First-principles data

| compound | space group | system | theory | remark | energy per atom referenced to the Cmmm atomic arrangement [meV/atom] |
|---|---|---|---|---|---|
| CsRbF4 | P4/mmm | - | r2SCAN meta-GGA | - | -0.571 |
| CaSnBi2O8 | Immm | - | HSE06 hybrid DFT | doubtful: it includes the strain energy of another functional's geometry | 58.42 |
| ordered Ba0.25Ca0.75S | Cmmm | atomic ordering with Imma symmetry | r2SCAN meta-GGA | - | -0.005 |
| MnFeCo6 | I4/mmm | - | BEEF-vdW | doubtful: it includes the strain energy of another functional's geometry | -2.198 |